Calculated properties

When NaCdPO4 (Pnma) is calculated with r2SCAN meta-GGA, the band-gap shift per unit pressure is 59.3 meV/GPa, the calculated V(dE_g/dV) is -5.18 eV, the calculated direct band gap deformation potential ∂Eg,dir/∂ln V is -5.18 eV and the modulus of hydrostatic compression is 87.4 GPa. When CuIn (P6/mmm) is calculated with r2SCAN meta-GGA, the calculated band gap Eg is 0.0 eV. When Ba2TbReO6 (Fm-3m) is calculated with HSE06 hybrid DFT (remark: 4f levels left out), the calculated minimum vertical gap between the valence and conduction bands is 1.28 eV. We ran HSE06 hybrid DFT on C4H10Cl4O2W (Cc) and found that its calculated band gap Eg is 1.6 eV.